Calculated properties

We ran HSE06 hybrid DFT on Sn4Au4La2SrBa (space group C2/m) (remark: doubtful: the cell and its end members may not have kept one structure) and found that its alloy formation enthalpy from the P-3m1 parent compounds BaLaAu2Sn2 and SrLaAu2Sn2 is -0.658 meV/atom.